formula  space group  case  functional  surface formation energy [J/m2]
PtCu6  R-3m  (21-37) surface  r2SCAN  1.69
Zn₁₅PdO₁₆ (-121)  P1  -  r2SCAN  1.07
W2B  I4/mcm  (103) surface  r2SCAN  3.45
Mn₂VGa (210)  Fm-3m  -  r2SCAN  1.85
CaNbO₃ (001)  Pnma  -  PBEsol  1.34
TaBeB (20-23)  P6₃/mmc  -  r2SCAN  3.65
Ca8Mn3N8  C2/m  (100) surface  r2SCAN  0.97
BaAg₂Te₂ (101)  Pnma  -  r2SCAN+rVV10  0.59
Mn4Fe3In2  P-1  (01-1) surface  r2SCAN  1.37
Zr₇SiO₁₆ (101)  P1  -  r2SCAN  1.14
Ag₂Mo₂O₇ (1-12)  P-1  -  r2SCAN  0.39
HgBeTe₂ (103)  I-42d  -  r2SCAN+rVV10  0.51